Crystal & Symmetry & System & Theory & Remark & Result \\
\hline
AlCu & C2/m, No. 12 & neutral Cu-on-Al antisite, 36 atoms per supercell & PBE & - & mean outward shift of the defect site's first shell of neighbours -0.030 Å; largest shift of a host atom 0.051 Å \\
WSSe & P3m1, No. 156 & 2D sheet, 3 monolayers & PBEsol & doubtful & electron affinity 4.00 eV \\
IrPtGe2 (100) surface & Pmn21, No. 31 & film 9.1 angstroms in thickness & r2SCAN & doubtful: it includes the strain energy of another functional's geometry & surface energy 1.73 J/m² \\
SnGeSe2 & P21/m & sheet, 2 layers & HSE06@PBE & - & electron affinity 3.81 eV \\
AlGa2B3N6 (010) surface & Cm, No. 8 & film 8.6 angstroms in thickness & SCAN & doubtful: the cells may differ in a second way, such as a distortion that only some of them made, so their differences needn't come from the stated change & ionization energy 5.50 eV \\
wurtzite aluminum phosphide (10-10) surface & - & film 16.7 angstroms in thickness & PBE & doubtful: it includes the strain energy of another functional's geometry & surface energy 0.79 J/m² \\
B3 titanium carbide (110) surface & - & film 6.7 angstroms in thickness & PBE & - & mean distance to the nearest neighbour 1.982 Å; distance between the film's outermost nuclei 4.860 Å; shortest distance between two atoms 1.974 Å \\
Ge2SiN4 & P21/m & (010) surface, 6.1 Å film & SevenNet-l3i5 (machine-learned potential) & - & surface energy 2.10 J/m² \\